Within DFT-HSE06, ZnGaPS [R3m, rhombohedral] is found to have a calculated least direct gap of 2.85 eV and a calculated band gap with spin-orbit coupling of 2.75 eV.
Within HSE06+D3, Fe2ScSbS5 [C2/m, monoclinic] is found to have a calculated least direct gap of 2.02 eV and a density of 4.35 g/cm³.
Li2GeIrO6 [Pnn2] was studied in DFT-HSE06, where its calculated least direct gap equals 1.93 eV.
Within HSEsol, Li3IrH6 [P-31m] is found to have a calculated least direct gap of 5.05 eV, a calculated band gap with spin-orbit coupling of 4.42 eV, a density of 3.61 g/cm³ and an energy above competing phases of -122 meV/atom.